Computed values

Q: What does r2SCAN+rVV10//rev-vdW-DF2 give for the reaction Ni(CH2CHCH2)2* → Ni(CH2CHCH2)(CH2CCH2)* + H* on Ni-terminated δ-Ni2Si(100) (axes b < a < c) precovered with 2.9 N(CH3)2 per nm² (1.05 nm² cell) (remark: the same calculation in rev-vdW-DF2 missed its lab check on clean surfaces' barriers; the layer rearranges into a higher form than its reference, and a lower one may exist; an adsorbed state may be short-lived)?
A: The E_TS − E_IS, with the adsorbed reactant as initial state is 0.75 eV.